At the vdW-DF3-opt1 level, ScGaCs2O4 (space group No. 10) shows a m_h* (harmonic average over directions) of 0.874 m0.
According to r²SCAN+D3(BJ), Ba2CdH6 (space group Fm-3m) has a m_h* (harmonic average over directions) of 0.382 m0.
At the rVV10+SOC level, MgTlSbCl6 (space group P312) (remark: doubtful: it relaxed to a cell whose proportions differ from the given one's by over 8%) shows a m_h* (harmonic average over directions) of 1.888 m0, a shear modulus (VRH average) of 6.44 GPa, a Hill-averaged Young's modulus of 17.53 GPa, a C11 of 40.59 GPa and a C12 of 27.54 GPa.
According to TASK, lithium thiogallate (LiGaS2) (space group No. 122) has a m_h* (harmonic average over directions) of 0.697 m0.
According to PBEsol, barium hexafluorosilicate (BaSiF6) (space group No. 148) (remark: doubtful) has a m_h* (harmonic average over directions) of 4.356 m0.
According to r²SCAN, ordered Sc0.25Ga0.5Al0.25N (space group No. 82) has a m_h* (harmonic average over directions) of 2.661 m0.
According to WC, AuSrBaP (space group No. 216) has a m_h* (harmonic average over directions) of 0.254 m0.
At the SCAN+rVV10 level, strontium pyroniobate (Sr2Nb2O7) (space group No. 12) (remark: doubtful) shows a m_h* (harmonic average over directions) of 1.831 m0.
According to HLE17, Ag2SCl6 (space group No. 12) has a m_h* (harmonic average over directions) of 2.360 m0.
At the r²SCAN+D3(BJ) level, B2NP (space group No. 115) shows a m_h* (harmonic average over directions) of 0.305 m0.
According to MS-B86bl, PtHfO4 (space group No. 109) has a m_h* (harmonic average over directions) of 1.636 m0.
According to vdW-DF3-opt1, ZrSe2Cl2 (space group No. 12) has a m_h* (harmonic average over directions) of 0.928 m0.
At the PBEsol level, TiSi2C3 (space group No. 156) shows a m_h* (harmonic average over directions) of 0.745 m0, a shear modulus (VRH average) of 80.40 GPa, a Hill-averaged Young's modulus of 212.7 GPa, a C11 of 391.2 GPa and a C12 of 114.2 GPa.
According to r²SCAN, BiLi2RbBr3Cl3 (space group No. 1) (remark: doubtful) has a m_h* (harmonic average over directions) of 2.952 m0.
At the MGGAC level, Ca2OS (space group No. 166) shows a m_h* (harmonic average over directions) of 0.678 m0.
At the r²SCAN level, NbLaMg2O6 (space group No. 146) shows a m_h* (harmonic average over directions) of 1.690 m0.